DFT results

Compound & Space group & Theory & Incompressibility [GPa] \\
\hline
Ni15VGe4 & P4/mmm, tetragonal & r2SCAN & 219 \\
ZnNiTe3O8 & C2 & r2SCAN+U & 56 \\
Lu2EuO4 & Pnma, orthorhombic & r2SCAN & 135 \\
L12 SnNi3 & Pm-3m, cubic & r2SCAN & 187 \\